We ran HSE06 on r²SCAN geometries on Re-doped ZnO (P63mc, 2.78% of Zn sites substituted, 1.2×10²¹ cm⁻³) (dopants neutral and periodically arranged, cell fixed at undoped r2SCAN, Wyckoff site symmetry 1, no SOC) (remark: not checked against measurements; another form is close in energy, and other methods may prefer it) and found that its calculated mean height above the valence band edge of the minority-spin impurity band in the forbidden gap is 1.98 eV, its calculated bottom of the in-gap minority-spin impurity band, measured from the valence band maximum is 1.64 eV, its calculated highest energy of the dopant-induced gap band in the minority spin channel with respect to the VBM is 2.11 eV, its occupancy of the minority-spin in-gap impurity band is 100 %, its weight of the minority-spin in-gap impurity states on the Re site is 30 % and its weight of the minority-spin in-gap impurity band on the neighbors of Re is 17 %.
When InGaZnO4 (R3m) with Te on 11.1% of the Ga sites (1.4×10²¹ cm⁻³) (crystal with Ga and Zn in separate layers, periodic array of neutral dopants, at the undoped r2SCAN lattice, site symmetry m, no spin-orbit coupling) is calculated with LAK on r²SCAN geometries (remark: not checked against measurements; another form is close in energy, and other methods may prefer it), the calculated mean height above the valence band edge of the minority-spin impurity band in the forbidden gap is 0.62 eV, the calculated bottom of the in-gap minority-spin impurity band, measured from the valence band maximum is 0.33 eV, the calculated highest energy of the dopant-induced gap band in the minority spin channel with respect to the VBM is 0.68 eV, the occupancy of the minority-spin in-gap impurity band is 100 %, the weight of the minority-spin in-gap impurity states on the Te site is 25 % and the weight of the minority-spin in-gap impurity band on the neighbors of Te is 54 %.
When bulk SiGe (F-43m) in which 1.56% of the germanium sites are occupied by magnesium (impurity density 3.7×10²⁰ cm⁻³) (neutral dopants arranged periodically in an ordered alloy, fixed undoped r2SCAN cell, without spin-orbit interaction) is calculated with TASK on r²SCAN geometries (remark: not checked against measurements; its carriers are neither clearly free nor bound; the valence band edge is ill-defined), the calculated mean height above the valence band edge of the minority-spin impurity band in the forbidden gap is 0.15 eV, the calculated bottom of the in-gap minority-spin impurity band, measured from the valence band maximum is -0.01 eV, the calculated highest energy of the dopant-induced gap band in the minority spin channel with respect to the VBM is 0.32 eV, the occupancy of the minority-spin in-gap impurity band is 17 %, the weight of the minority-spin in-gap impurity states on the Mg site is 4 % and the weight of the minority-spin in-gap impurity band on the neighbors of Mg is 28 %.
We ran LAK on r²SCAN geometries on α-Ga2O3 (R-3c) with Ce on 3.12% of the Ga sites (1.3×10²¹ cm⁻³) (periodic array of neutral dopants, at the undoped r2SCAN lattice, no spin-orbit coupling) (remark: not checked against measurements; dopant states pin the Fermi level, so the carrier count is an estimate; the valence band edge is ill-defined) and found that its calculated mean height above the valence band edge of the minority-spin impurity band in the forbidden gap is 0.20 eV, its calculated bottom of the in-gap minority-spin impurity band, measured from the valence band maximum is 0.05 eV, its calculated highest energy of the dopant-induced gap band in the minority spin channel with respect to the VBM is 0.29 eV, its occupancy of the minority-spin in-gap impurity band is 100 %, its weight of the minority-spin in-gap impurity states on the Ce site is 7 % and its weight of the minority-spin in-gap impurity band on the neighbors of Ce is 47 %.
We ran DFT-r2SCAN on MgZnO$_{2}$:Sb (space group Pmc2₁) with Sb substituting 12.5% of Zn, [Sb_Zn] = 2.6×10²¹ cm⁻³ (ordered alloy, periodic neutral dopants, undoped r2SCAN lattice, site symmetry m, no SOC) (remark: not checked against measurements; the host is distorted throughout the cell; another form is close in energy, and other methods may prefer it) and found that its calculated mean height above the valence band edge of the minority-spin impurity band in the forbidden gap is 1.26 eV, its calculated bottom of the in-gap minority-spin impurity band, measured from the valence band maximum is 0.90 eV, its calculated highest energy of the dopant-induced gap band in the minority spin channel with respect to the VBM is 1.38 eV, its occupancy of the minority-spin in-gap impurity band is 100 %, its weight of the minority-spin in-gap impurity states on the Sb site is 27 % and its weight of the minority-spin in-gap impurity band on the neighbors of Sb is 59 %.
We ran LAK on r²SCAN geometries on C-doped InAlP$_{2}$ (P-4m2, 6.25% of In sites substituted, 6.8×10²⁰ cm⁻³) (ordered alloy, periodic neutral dopants, undoped r2SCAN lattice, site symmetry m, no SOC) (remark: not checked against measurements; another form is close in energy, and other methods may prefer it) and found that its calculated mean height above the valence band edge of the minority-spin impurity band in the forbidden gap is 1.65 eV, its calculated bottom of the in-gap minority-spin impurity band, measured from the valence band maximum is 1.58 eV, its calculated highest energy of the dopant-induced gap band in the minority spin channel with respect to the VBM is 1.69 eV, its occupancy of the minority-spin in-gap impurity band is 0.0 %, its weight of the minority-spin in-gap impurity states on the C site is 37 % and its weight of the minority-spin in-gap impurity band on the neighbors of C is 20 %.
We ran HSE06 on r²SCAN geometries on cubic BN (F-43m) with C/(C+N) = 1.56% (1.3×10²¹ cm⁻³) (regular array of uncharged dopant atoms, r2SCAN-optimized cell of the undoped host, site point group 3m, spin-orbit effects omitted) (remark: not checked against measurements; another form is close in energy, and other methods may prefer it) and found that its calculated mean height above the valence band edge of the minority-spin impurity band in the forbidden gap is 1.27 eV, its calculated bottom of the in-gap minority-spin impurity band, measured from the valence band maximum is 0.98 eV, its calculated highest energy of the dopant-induced gap band in the minority spin channel with respect to the VBM is 1.50 eV, its occupancy of the minority-spin in-gap impurity band is 0.0 %, its weight of the minority-spin in-gap impurity states on the C site is 28 % and its weight of the minority-spin in-gap impurity band on the neighbors of C is 22 %.